Simulation summary

r²SCAN gives a hafnium atom occupying a magnesium lattice site in cubic Mg₂Ge (1 in 16) (remark: doubtful: the moment doesn't fit the electron count, so bands are partly filled on this k-mesh) a net spin magnetization integrated over the cell of 1.63 μB and a maximum local spin moment of 0.457 μB.
GGA-PBEsol gives monoclinic Al₂Zn₄AgCuSe₈ (space group Cm, no. 8) a formation energy from the elements of -0.58 eV atom⁻¹.
PET-MAD-S 1.6 (machine-learned potential) gives BaZn2Al2Ga3 (space group Cm) a G_H of 29.36 GPa, a polycrystalline Young's modulus (Hill) of 75.07 GPa, a frequency of the highest optical mode at Γ in the computed cell of 331.4 cm⁻¹, a BaZn₂Al₅–BaZn₂Ga₅ mixing energy (Immm endmembers as reference) of -6.407 meV/atom, a VRH Poisson's ratio of 0.278 and a longitudinal sound velocity v_l (polycrystalline) of 4.160 km/s.
mTASK gives orthorhombic In₂SeS (space group Imm2, no. 44) a calculated minimum direct energy gap of 1.984 eV.